r²SCAN gives the Σ5 (001) twist grain boundary in diamond-cubic Ge (remark: not checked against measurements) a separation work with plain, relaxed crystal surfaces as the final state of 2.49 J m-2 and a bulk W_sep on the GB planes of 3.20 J m-2.
r²SCAN gives m-HfO₂ (103) twin boundary (remark: not checked against measurements; a lower structure may exist; may depend on the cell's size) a separation work with plain, relaxed crystal surfaces as the final state of 2.79 J m-2.
r²SCAN predicts that the (10-11)[1-210] symmetric tilt grain boundary in hcp Os (remark: not checked against measurements) has a separation work with plain, relaxed crystal surfaces as the final state of 6.69 J m-2 and a bulk W_sep on the GB planes of 7.46 J m-2.
r²SCAN gives the (3 3 10)[1-10] symmetric tilt grain boundary in C11b MoSi2 (remark: not checked against measurements) a separation work with plain, relaxed crystal surfaces as the final state of 3.32 J m-2 and a bulk W_sep on the GB planes of 5.48 J m-2.
r²SCAN predicts that the symmetric [010] tilt grain boundary on the (501) plane in beta-tin (remark: not checked against measurements; r2SCAN puts another bulk phase lower; a lower structure may exist; may depend on the cell's size) has a separation work with plain, relaxed crystal surfaces as the final state of 0.75 J m-2.
r²SCAN gives the Σ27 (115)[1-10] symmetric tilt grain boundary in bcc W (remark: not checked against measurements) a separation work with plain, relaxed crystal surfaces as the final state of 5.33 J m-2 and a bulk W_sep on the GB planes of 8.24 J m-2.
r²SCAN gives the fcc Au Σ99 STGB (tilt axis [11̄0], boundary plane (557)) (remark: not checked against measurements; a lower structure may exist; may depend on the cell's size) a separation work with plain, relaxed crystal surfaces as the final state of 1.58 J m-2.
r²SCAN gives the (31-43) twin boundary in hcp Re (remark: not checked against measurements) a separation work with plain, relaxed crystal surfaces as the final state of 5.69 J m-2 and a bulk W_sep on the GB planes of 7.31 J m-2.
r²SCAN predicts that the Σ11 (110) twist grain boundary in bcc Ta (remark: not checked against measurements) has a separation work with plain, relaxed crystal surfaces as the final state of 4.43 J m-2 and a bulk W_sep on the GB planes of 5.14 J m-2.
r²SCAN predicts that hcp Hf (202̄1)[12̄10] symmetric tilt grain boundary (remark: not checked against measurements) has a separation work with plain, relaxed crystal surfaces as the final state of 3.41 J m-2 and a bulk W_sep on the GB planes of 4.04 J m-2.
r²SCAN predicts that the Σ7 (41-50) twin boundary in WC-type WC (remark: not checked against measurements) has a separation work with plain, relaxed crystal surfaces as the final state of 5.20 J m-2 and a bulk W_sep on the GB planes of 8.46 J m-2.
r²SCAN predicts that the fcc Cu Σ99 STGB (tilt axis [11̄0], boundary plane (771)) (remark: not checked against measurements) has a separation work with plain, relaxed crystal surfaces as the final state of 2.98 J m-2 and a bulk W_sep on the GB planes of 3.68 J m-2.
r²SCAN gives the (505̄2)-twin boundary in WC-prototype TaN (remark: not checked against measurements; a lower structure may exist) a separation work with plain, relaxed crystal surfaces as the final state of 3.39 J m-2.
r²SCAN gives the Σ59 (7-13)[11-2] symmetric tilt grain boundary in rock-salt TiC (remark: not checked against measurements) a separation work with plain, relaxed crystal surfaces as the final state of 4.07 J m-2 and a bulk W_sep on the GB planes of 6.50 J m-2.
r²SCAN gives the fcc Al asymmetric tilt GB (Σ = 5, boundary planes (740) and (810), tilt axis [001]) (remark: not checked against measurements) a separation work with plain, relaxed crystal surfaces as the final state of 1.60 J m-2 and a bulk W_sep on the GB planes of 2.27 J m-2.
r²SCAN predicts that the Σ3 (111̄)/(1̄1̄5) ATGB with a [11̄0] tilt axis in bcc-Nb (remark: not checked against measurements) has a separation work with plain, relaxed crystal surfaces as the final state of 4.57 J m-2 and a bulk W_sep on the GB planes of 5.07 J m-2.
r²SCAN gives hcp Ru (224̄9)[11̄00] symmetric tilt grain boundary (remark: not checked against measurements) a separation work with plain, relaxed crystal surfaces as the final state of 4.76 J m-2 and a bulk W_sep on the GB planes of 6.97 J m-2.
r²SCAN gives the Σ43 (335)[1-10] symmetric tilt grain boundary in fcc Ag (remark: not checked against measurements; a lower structure may exist; may depend on the cell's size) a separation work with plain, relaxed crystal surfaces as the final state of 1.65 J m-2.
r²SCAN gives the Σ21 (541)[-111] symmetric tilt grain boundary in bcc Fe (remark: not checked against measurements; r2SCAN probably overstates its magnetism) a separation work with plain, relaxed crystal surfaces as the final state of 3.99 J m-2.
r²SCAN gives m-ZrO₂ (1̄02) twin boundary (remark: not checked against measurements) a separation work with plain, relaxed crystal surfaces as the final state of 2.21 J m-2 and a bulk W_sep on the GB planes of 3.12 J m-2.
r²SCAN gives the Σ13 (431)[-111] symmetric tilt grain boundary in rock-salt MgO (remark: not checked against measurements) a separation work with plain, relaxed crystal surfaces as the final state of 2.85 J m-2 and a bulk W_sep on the GB planes of 5.31 J m-2.
r²SCAN gives the Σ29 (730)[001] symmetric tilt grain boundary in diamond-cubic Si (remark: not checked against measurements) a separation work with plain, relaxed crystal surfaces as the final state of 2.79 J m-2 and a bulk W_sep on the GB planes of 3.36 J m-2.
r²SCAN gives the [11̄0]-axis (112) symmetric tilt GB in rutile-structured SnO₂ (remark: not checked against measurements) a separation work with plain, relaxed crystal surfaces as the final state of 3.17 J m-2 and a bulk W_sep on the GB planes of 4.65 J m-2.
r²SCAN predicts that hcp Zr (101̄4)[12̄10] symmetric tilt grain boundary (remark: not checked against measurements; r2SCAN puts another bulk phase lower; may depend on the cell's size; the boundary is a wide layer) has a separation work with plain, relaxed crystal surfaces as the final state of 3.06 J m-2.
r²SCAN gives the Σ25 (430)[001] symmetric tilt grain boundary in rock-salt ZrN (remark: not checked against measurements; may depend on the cell's size) a separation work with plain, relaxed crystal surfaces as the final state of 3.28 J m-2.
r²SCAN gives the (10-13)[1-210] symmetric tilt grain boundary in AlB2-type TiB2 (remark: not checked against measurements) a separation work with plain, relaxed crystal surfaces as the final state of 5.27 J m-2 and a bulk W_sep on the GB planes of 7.96 J m-2.
r²SCAN predicts that the Σ51 (551)[1-10] symmetric tilt grain boundary in rock-salt HfN (remark: not checked against measurements; a lower structure may exist) has a separation work with plain, relaxed crystal surfaces as the final state of 3.40 J m-2.
r²SCAN gives the Σ89 (850)[001] symmetric tilt grain boundary in fcc Rh (remark: not checked against measurements) a separation work with plain, relaxed crystal surfaces as the final state of 3.90 J m-2 and a bulk W_sep on the GB planes of 5.51 J m-2.
r²SCAN predicts that the (101̄1)-twin boundary in WC-prototype MoP (remark: not checked against measurements) has a separation work with plain, relaxed crystal surfaces as the final state of 3.19 J m-2 and a bulk W_sep on the GB planes of 4.15 J m-2.